| crystal | space group | case | theory | result |
|---|---|---|---|---|
| CdScPS | R3m, no. 160 | in the CdInPS lattice | OFR2 | calculated minimum vertical band gap 2.241 eV |
| boron monoselenide | R-3m, no. 166 | at 4 GPa | HSE03 | calculated minimum vertical band gap 3.618 eV; hole eff. mass (directional harmonic avg.) 0.440 m0 |
| C3H5N9 | P-1, no. 2 | - | r2SCAN+D3(BJ) | calculated minimum vertical band gap 3.661 eV |
| NaLi2AcP2 | P-3m1, no. 164 | -1.6% strain applied along the [0001] axis | HSE12 | calculated minimum vertical band gap 2.119 eV; 50th-percentile optical transition energy 5.054 eV |